DFT results

Formula & Space group & Theory & ΔE_f [eV atom⁻¹] \\
\hline
CuNaTe₂Se₄ & I4̄2m & r²SCAN+rVV10 & -0.25 \\
Al₅PtPdCa & Imm2 & r²SCAN & -0.76 \\
Zn₃Rh₂MgSi₂ & P3m1 & r²SCAN & -0.50 \\
YPTe & Pnma & r²SCAN & -1.30 \\
rhombohedral Nb₂PbO₆ & R3m & r²SCAN & -2.60 \\
Ba2ErPuO6 & C2/m & r²SCAN & -3.40 \\
NpCuLiTe₃ & Pmma & r²SCAN+rVV10 & -0.85 \\
C40H24F4N2O8Ru2 & P-1 & r²SCAN+rVV10 & -0.27 \\